First-principles data

Cs2KMoBrF5 (I4mm)
functional: PBEsol
remark: doubtful: the cell and its end members may not have kept one structure
energy of mixing from Cs2KMoBr6 and Cs2KMoF6 in the Fm-3m structure: 35.03 meV/atom